1. InAl3As4 (P3m1), Sn at the In position, 1 in 4: PBEsol+D3 calculated widest gap near the Fermi level 0.562 eV, calculated gap between filled and empty levels 0.000 eV
2. Cs2HgF4 (I4/mmm): r2SCAN energy of formation -2.42 eV per atom
3. Mg4ZnIn5 (P4/mmm), (110) surface, 8.9 Å film: PET-OMat-S (machine-learned potential) surface energy 0.45 J/m²
4. NbPd9Ag2 (P4/mmm), neutral Ag-on-Pd antisite (site 2 of 4), 24-atom cell: r2SCAN mean outward shift of the defect site's first shell of neighbours 0.009 Å, largest shift of a host atom 0.013 Å
5. Cu11Sb3 (Pm), Pd at the Cu position (site 6 of 6), 1 in 22: r2SCAN lattice constant a 4.813 Å, lattice constant b 4.288 Å, lattice constant c 9.876 Å, mean distance from the doped site to its 12 nearest neighbours 2.719 Å, change in volume per atom 0.761 %
6. Mg7YZn5 (Cm): r2SCAN lattice constant a 11.04 Å, lattice constant b 9.528 Å, lattice constant c 5.363 Å
7. InGaAl3P5 (R3m): PBEsol mean electron mass 0.35 electron masses
8. CoNi3Cu2 (P4mm): HSE06 (remark: doubtful: the cells may be in different spin or electronic states, so their differences needn't come from the stated change) largest spin moment on one atom 2.185 μB
9. Hf2TiSnS8 (P2/m): SOGGA (remark: doubtful: it includes the strain energy of another functional's geometry) energy of formation -1.19 eV per atom
10. Ga4GeSb2Te (100) surface (I-42m), 9.0 Å film: HSE06 calculated smallest direct gap 0.543 eV
11. Rb2NbCl6 (111) surface (Fm-3m), 5.7 Å film: WC (remark: doubtful) work function 3.88 eV
12. In2PAs (P-6m2): r2SCAN energy of formation -0.06 eV per atom
13. Co2PdAl3 (110) surface (P4/mmm), 7.9 Å film: r2SCAN surface energy 1.93 J/m²
14. Hf2Zr3C2N3 (001) surface (I4/mmm), 11.4 Å film: PBEsol density of states within about 0.2 eV of the Fermi level 0.344 states/eV per atom
15. Mg3TiNi4 (P4/mmm), (110) surface, 6.3 Å film: PBEsol work function 4.15 eV
16. Y2CuAl3 (P3m1): PBEsol (remark: without LO-TO splitting) top optical phonon 372 cm⁻¹
17. Ti2Pd2Ag, (100)-oriented slab, about 15 Å thick (on the ordered crystal's own axes), with Au for the outermost Pd: r2SCAN net moment 0.27 μB per atom
18. BeHg3Te4 (P-43m): r2SCAN lattice constant a 6.338 Å
19. manganese monoxide (P-62m): SOGGA11 (remark: doubtful) spin polarisation near the Fermi level 56.63 %
20. CaSn2S5 (Pmmn): N12 hole mass (harmonic mean over directions) 0.936 m_e
21. L1₁-ordered PtCu: SG4 density of states within about 0.4 eV of the Fermi level 0.541 states/eV per atom
22. Zr2Ru3NiGe3 (Amm2): PBEsol+DMFT calculated band gap 0.00 eV
23. Nb4CoAs (P4/mcc): WC calculated band gap 0.00 eV
24. TaPd (P4/nmm), (100) surface, 8.2 Å film: WC density of states within about 0.2 eV of the Fermi level 1.099 states/eV per atom
25. Hf6InN (R-3), neutral In-on-Hf antisite, 32-atom cell, from the pure elements: PET-OMat-S (machine-learned potential) defect formation energy 0.81 eV
26. CaLaYAg (P4mm): PBEsol (remark: doubtful) mean Fermi velocity 2.516 10⁵ m/s
27. Ba2SrCa (F-43m): r2SCAN-L density of states within about 0.2 eV of the Fermi level 1.485 states/eV per atom
28. Ga8P3As4Sb (Pm), Sn at the As position (site 2 of 4), 1 in 8: PET-OMat-S+D3(BJ) (machine-learned potential) substitution energy 1.36 eV
29. Cu3Si2 (R-3m), neutral Si vacancy, 35-atom cell, Si-rich: vdW-DF3-opt2 (remark: doubtful: it includes the strain energy of another functional's geometry) defect formation energy -0.01 eV
30. Li4NbFe3O12 (P2), neutral Li-on-Fe antisite (site 3 of 3), 40-atom cell: PBEsol (remark: not the ground state) calculated gap between filled and empty levels 0.000 eV
31. Ti2CrCo (110) surface (P4/mmm), 8.4 Å film: r2SCAN calculated band gap 0.00 eV
32. RbAgSe3 (C2/c), Sb at the Se position (4-fold site), 1 in 18: r2SCAN net spin moment of the cell 1 μB, largest spin moment on one atom 0.292 μB